{"formula": "GaAs (F-43m) with 6.25% of the Ga atoms replaced by Sc (1.4×10²¹ cm⁻³)", "case": "periodic array of neutral dopants, at the undoped r2SCAN lattice, no spin-orbit coupling", "xc": "LAK on r2SCAN geometries", "remark": "not checked against measurements", "number of delocalized host-band carriers per dopant atom": 0.00}
{"formula": "GaN (P63mc) with P on 2.78% of the N sites (1.2×10²¹ cm⁻³)", "case": "periodic array of neutral dopants, at the undoped r2SCAN lattice, no spin-orbit coupling", "xc": "LAK on r2SCAN geometries", "remark": "not checked against measurements", "number of delocalized host-band carriers per dopant atom": 0.00}
{"formula": "MgZnO2 (Pmc21) with Ge on 6.25% of the Zn sites (1.3×10²¹ cm⁻³)", "case": "ordered alloy, periodic array of neutral dopants, at the undoped r2SCAN lattice, site symmetry m, no spin-orbit coupling", "xc": "HSE06 on r2SCAN geometries", "remark": "not checked against measurements; another form is close in energy, and other methods may prefer it; one dopant per cell can't show mixed charge states", "number of delocalized host-band carriers per dopant atom": 0.00}
{"formula": "2H-MoS2:Te (P63/mmc, 6.25% S-site substitution, [Te] = 2.3×10²¹ cm⁻³)", "case": "bulk layered crystal, periodic array of neutral dopants, at the undoped r2SCAN+rVV10 lattice, no spin-orbit coupling", "xc": "TASK on r2SCAN+rVV10 geometries", "remark": "not checked against measurements", "number of delocalized host-band carriers per dopant atom": 0.00}
{"formula": "rutile GeO2 (P42/mnm) with a 6.25% Ti fraction on the Ge sublattice (2.2×10²¹ cm⁻³)", "case": "periodic array of neutral dopants, at the undoped r2SCAN lattice, no spin-orbit coupling", "xc": "r2SCAN meta-GGA", "remark": "not checked against measurements", "number of delocalized host-band carriers per dopant atom": 0.00}
{"formula": "2H-WS2 (P63/mmc) substitutionally doped with silicon to 7.7×10²⁰ cm⁻³ (2.08% of the sulfur sites)", "case": "bulk layered crystal, periodic array of neutral dopants, at the undoped r2SCAN+rVV10 lattice, no spin-orbit coupling", "xc": "HSE06 on r2SCAN+rVV10 geometries", "remark": "not checked against measurements; one dopant per cell can't show mixed charge states", "number of delocalized host-band carriers per dopant atom": 0.00}
{"formula": "rutile GeO2 (P42/mnm) with a 6.25% Ta fraction on the Ge sublattice (2.2×10²¹ cm⁻³)", "case": "periodic array of neutral dopants, at the undoped r2SCAN lattice, no spin-orbit coupling", "xc": "HSE06 on r2SCAN geometries", "remark": "not checked against measurements; one dopant per cell can't show mixed charge states", "number of delocalized host-band carriers per dopant atom": 0.00}
{"formula": "2H-WSe2 (P63/mmc) substitutionally doped with molybdenum to 6.7×10²⁰ cm⁻³ (4.17% of the tungsten sites)", "case": "bulk layered crystal, periodic array of neutral dopants, at the undoped r2SCAN+rVV10 lattice, no spin-orbit coupling", "xc": "r2SCAN on r2SCAN+rVV10 geometries", "remark": "not checked against measurements", "number of delocalized host-band carriers per dopant atom": 0.00}
{"formula": "anatase TiO2:Si (I41/amd) with Si_Ti on 3.12% of Ti sites, 9.1×10²⁰ cm⁻³", "case": "periodic array of neutral dopants, at the undoped r2SCAN lattice, no spin-orbit coupling", "xc": "r2SCAN meta-GGA", "remark": "not checked against measurements", "number of delocalized host-band carriers per dopant atom": 0.00}
{"formula": "cubic SrTiO3 (Pm-3m) with Sn on 12.5% of the Ti sites (2.1×10²¹ cm⁻³)", "case": "periodic array of neutral dopants, at the undoped r2SCAN lattice, no spin-orbit coupling", "xc": "TASK on r2SCAN geometries", "remark": "not checked against measurements; forms that distort the whole host were lower", "number of delocalized host-band carriers per dopant atom": 0.00}
{"formula": "rutile GeO2 (P42/mnm) doped with Sn on 2.08% of the Ge sites (7.5×10²⁰ cm⁻³)", "case": "periodic array of neutral dopants, at the undoped r2SCAN lattice, no spin-orbit coupling", "xc": "LAK on r2SCAN geometries", "remark": "not checked against measurements", "number of delocalized host-band carriers per dopant atom": 0.00}
{"formula": "MgZnO2 (Pmc21) with 6.25% of the Zn sites occupied by Hf (1.3×10²¹ cm⁻³)", "case": "ordered alloy, periodic array of neutral dopants, at the undoped r2SCAN lattice, no spin-orbit coupling", "xc": "r2SCAN meta-GGA", "remark": "not checked against measurements; one dopant per cell can't show mixed charge states", "number of delocalized host-band carriers per dopant atom": 0.00}